## amorphous InGaZnO4 (a-InGaZnO4), Ga atom (bonded to 4 O; 3.27 Å from the defect) at an O vacancy (charge 0; the missing O was bonded to 1 Ga and 2 Zn; nearest metals Zn at 1.6 Å, Ga at 1.7 Å, Zn at 1.8 Å, Zn at 2.7 Å and Zn at 3.3 Å)
r2SCAN results
remark: such values missed their lab check; a learned potential made the glass
⁷¹Ga quadrupole coupling constant (C_Q): -23.2 MHz
EFG asymmetry parameter η: 0.65